Simulation summary

Task: estimate the HSE06 result for a RhPtNiGa(110) slab (F4̄3m) (8.4-Å-thick slab) (remark: doubtful: it includes the strain energy of another functional's geometry).
Answer: surface energy 1.09 J m⁻²

Q: What does HISS give for a NbSiSb(101) slab (P4/nmm) (6.6-Å-thick slab) (remark: doubtful: it includes the strain energy of another functional's geometry)?
A: The surface energy is 1.92 J m⁻².

Task: estimate the r²SCAN result for the (11-20) surface of MgZnGa (P-6m2) (6.5 Å film).
Answer: surface energy 0.90 J m⁻²

Task: estimate the vdW-DF2 result for a PdNi₂(101̄0) slab (P3̄m1) (4.5-Å-thick slab) (remark: doubtful: it includes the strain energy of another functional's geometry).
Answer: surface energy 1.23 J m⁻²

Task: estimate the r²SCAN result for a MnFe₃Ni₂(001) slab (C2/m) (15.6-Å-thick slab) (remark: doubtful: it includes the strain energy of another functional's geometry).
Answer: surface energy 1.88 J m⁻²

Task: estimate the LDA result for a thallium nitrite(101̄0) slab (P3₁21) (6.4-Å-thick slab) (remark: doubtful: it includes the strain energy of another functional's geometry).
Answer: surface energy 0.24 J m⁻²

Task: estimate the LDA result for an YCu₄Al₂(101) slab (I4/mmm) (11.9-Å-thick slab) (remark: doubtful: it includes the strain energy of another functional's geometry).
Answer: surface energy 1.69 J m⁻²

Task: estimate the SOGGA result for a CaSn₂Bi₂(101̄1) slab (R3̄m) (3.9-Å-thick slab) (remark: doubtful: it includes the strain energy of another functional's geometry).
Answer: surface energy 0.64 J m⁻²